## La-doped layered hexagonal AlN (16.7% of cation sites, layers held flat), zero stress, one Al40La8N48 special quasirandom structure (SQS)
LDA results
remark: not checked against measurements
energy difference from the wurtzite phase, E − E_wurtzite: 283.3 meV per formula unit

## rock salt Al0.67Sc0.33N with Be on 4.17% of the cation sites and O on 4.17% of the anion sites, stress-free, one quasi-random Al30Sc16Be2N46O2 cell
LDA results
remark: the same calculation in r2SCAN+rVV10 missed its lab check
energy difference from the wurtzite phase, E − E_wurtzite: 19.2 meV per formula unit

## sphalerite-type ZnO with Be occupying 33.3% of the cation sublattice, zero stress, one Zn32Be16O48 special quasirandom structure (SQS)
LDA results
remark: not checked against measurements
energy difference from the wurtzite phase, E − E_wurtzite: -3.1 meV per formula unit

## zinc and molybdenum co-doped zinc blende GaN, 6.25 at.% Zn and 2.08 at.% Mo on the cation sublattice, zero stress, one Ga44Zn3MoN48 special quasirandom structure (SQS)
HSE06 on r2SCAN+rVV10 geometries results
remark: not checked against measurements
energy difference from the wurtzite phase, E − E_wurtzite: 7.9 meV per formula unit

## zinc blende GaN with Sr on 8.33% of the cation sites and Zr on 8.33% of the cation sites, stress-free, one quasi-random Ga40Sr4Zr4N48 cell
LDA results
remark: not checked against measurements
energy difference from the wurtzite phase, E − E_wurtzite: 25.7 meV per formula unit

## Zn+Zr co-substituted rocksalt AlN (cation-site fractions: 8.33% Zn, 8.33% Zr), zero stress, one Al40Zn4Zr4N48 special quasirandom structure (SQS)
r²SCAN results
remark: the same calculation in r2SCAN+rVV10 missed its lab check
energy difference from the wurtzite phase, E − E_wurtzite: 339.1 meV per formula unit

## layered hexagonal (held flat) ZnO with uncompensated vacancies on 4.17% of the O sites, fully relaxed Zn48O46 supercell
LDA results
remark: not checked against measurements
energy difference from the wurtzite phase, E − E_wurtzite: 133.5 meV per formula unit

## Gd-doped layered hexagonal AlN (16.7% of cation sites, layers held flat), zero stress, one Al40Gd8N48 special quasirandom structure (SQS)
r2SCAN+rVV10 results
remark: not checked against measurements
energy difference from the wurtzite phase, E − E_wurtzite: 266.1 meV per formula unit

## Mg+Ti co-substituted rocksalt GaN (cation-site fractions: 16.7% Mg, 16.7% Ti), zero stress, one Ga32Mg8Ti8N48 special quasirandom structure (SQS)
LDA results
remark: the same calculation in r2SCAN+rVV10 missed its lab check
energy difference from the wurtzite phase, E − E_wurtzite: 403.4 meV per formula unit

## sphalerite-type Al0.67Sc0.33N with In occupying 16.7% of the cation sublattice, zero stress, one Al24Sc16In8N48 special quasirandom structure (SQS)
r2SCAN+rVV10 results
remark: not checked against measurements
energy difference from the wurtzite phase, E − E_wurtzite: 93.3 meV per formula unit

## rs-GaN with 66.7 cation% Sc, zero stress, one Sc32Ga16N48 special quasirandom structure (SQS)
r2SCAN+rVV10 results
remark: this method missed its lab check
energy difference from the wurtzite phase, E − E_wurtzite: -43.1 meV per formula unit

## sphalerite-type GaN with Sc occupying 33.3% of the cation sublattice, zero stress, one Ga32Sc16N48 special quasirandom structure (SQS)
r2SCAN+rVV10 results
remark: not checked against measurements
energy difference from the wurtzite phase, E − E_wurtzite: 57.9 meV per formula unit

## zinc blende Al0.83Sc0.17N with In on 4.17% of the cation sites, stress-free, one quasi-random Al38Sc8In2N48 cell
PBEsol results
remark: not checked against measurements
energy difference from the wurtzite phase, E − E_wurtzite: 63.5 meV per formula unit

## rock salt AlN with B on 12.5% of the cation sites, stress-free, one quasi-random Al42B6N48 cell
LDA results
remark: the same calculation in r2SCAN+rVV10 missed its lab check
energy difference from the wurtzite phase, E − E_wurtzite: 328.8 meV per formula unit

## magnesium and tin co-doped zinc blende AlN, 12.5 at.% Mg and 12.5 at.% Sn on the cation sublattice, zero stress, one Al36Mg6Sn6N48 special quasirandom structure (SQS)
PBEsol results
remark: not checked against measurements
energy difference from the wurtzite phase, E − E_wurtzite: 15.6 meV per formula unit

## AlN in the flat-layer P6_3/mmc-type hexagonal structure (planarity imposed), with Mg on 16.7% and V on 8.33% of cation sites, zero stress, one Al36Mg8V4N48 special quasirandom structure (SQS)
r²SCAN results
remark: not checked against measurements
energy difference from the wurtzite phase, E − E_wurtzite: 148.4 meV per formula unit